Q: What does DFT-r2SCAN give for diffusion of Co atoms along the Σ5 (210) symmetric tilt grain boundary ([001] tilt axis) in bcc Nb (remark: this method missed its lab check)?
A: The segregation energy from its most stable site in bulk Nb (negative if bound) is -0.61 eV.